We ran r²SCAN on TlGaSiF6 in P3m1, trigonal and found that its cell volume per atom is 15.4 A^3/atom.

We ran r²SCAN on Au8In3 in C2/m, monoclinic and found that its cell volume per atom is 18.5 A^3/atom.

When ScRuPtZn in Pmmm, orthorhombic is calculated with r²SCAN, the cell volume per atom is 15.1 A^3/atom.

We ran r²SCAN on CaMgCuGa in C2/m, monoclinic and found that its cell volume per atom is 20.8 A^3/atom.

When Sc3HfZn2 in P4/mmm, tetragonal is calculated with r²SCAN, the cell volume per atom is 20.1 A^3/atom.

We ran r2SCAN+rVV10 on CsPbHoBr6 in P312, trigonal and found that its cell volume per atom is 41.2 A^3/atom.

We ran r2SCAN+U on CaLaV2O6 in Pm, monoclinic and found that its cell volume per atom is 11.4 A^3/atom.

When CaMg2Se3 in Immm, orthorhombic is calculated with r²SCAN, the cell volume per atom is 22.4 A^3/atom.